Q: What does r²SCAN+D3(BJ) give for Bi<sub>4</sub>As<sub>2</sub>Se<sub>3</sub> [No. 164] (under uniaxial strain of -1% in the [1-100] direction)?
A: The volume is 27.8 Å³ per atom.

Q: What does r2SCAN give for ordered Mg<sub>0.8</sub>Zn<sub>0.2</sub>O [No. 166] (pressurized to 6 GPa)?
A: The volume is 9.0 Å³ per atom.

Task: estimate the r2SCAN result for Cu3Au-type PtCu<sub>3</sub> (under biaxial strain of +1.2% in the (001) plane).
Answer: volume 12.6 Å³ per atom

Task: estimate the r2SCAN result for B<sub>4</sub>P<sub>2</sub>AsSb [No. 160] (pressurized to 3 GPa).
Answer: volume 13.5 Å³ per atom

Q: What does r2SCAN give for Rb<sub>4</sub>HCl<sub>3</sub> [No. 65] (pressurized to 4 GPa)?
A: The volume is 28.9 Å³ per atom.

Task: estimate the vdW-DF2 result for Mg2Cd5Te7 [Imm2].
Answer: volume 37.7 Å³ per atom

Task: estimate the HSE12 result for Ni<sub>2</sub>AuSn<sub>2</sub> [No. 156] (pressurized to 12 GPa).
Answer: volume 15.5 Å³ per atom

Q: What does r2SCAN give for Bi<sub>2</sub>CrAlO<sub>6</sub> [No. 146]?
A: The volume is 11.5 Å³ per atom.